Simulation summary

formula, symmetry, case, theory, result
Ga5 Mn2 Ti1, "I4/mmm, No. 139", "(100) surface, 7.6 Å thin film", vdW-DF-C09, density of states within about 0.2 eV of the Fermi level 0.596 states/eV per atom; spin polarisation near the Fermi level -8.73 %; largest spin moment on one atom 3.117 μB
TiAuAl, I4mm, -, MGGAC, density of states within about 0.2 eV of the Fermi level 0.492 states/eV per atom; mean Fermi velocity 4.363 10⁵ m/s
CoPt9Ni2, P4/mmm, "neutral Pt-on-Ni antisite, 48-atom cell", GGA-PBEsol, mean outward shift of the defect site's first shell of neighbours 0.038 Å; largest shift of a host atom 0.040 Å
Al1 Ta1 Ti1 W1, "P4mm, No. 99", "(110) surface, 4.6 Å thin film", GGA-PBEsol, density of states within about 0.2 eV of the Fermi level 1.213 states/eV per atom